Simulation summary

## Cl-covered GaN(0001) having three Cl atoms for each four uppermost Ga, reaction Ga* + Cl* + H(Me2amd)(g) → Ga(Me2amd)* + HCl(g) (Me2amd = N,N'-dimethylacetamidinate) at a top Ga atom (originally bonded to 3 N and 2 Cl), in-plane supercell area: 1.05 nm2
HSE06-D3(BJ)//r²SCAN+rVV10 results
remark: not checked against measurements; the polar slab has an unscreened field
reaction energy of the ligand uptake step: 0.15 eV

## GaF₃(01-12) at its fivefold site, reaction Ga* + F* + CH3SH(g) → Ga(SCH3)* + HF(g) at a top Ga atom (originally bonded to 5 F), in-plane supercell area: 2.01 nm2
RPBE//r²SCAN+rVV10 results
remark: not checked against measurements
reaction energy of the ligand uptake step: 0.14 eV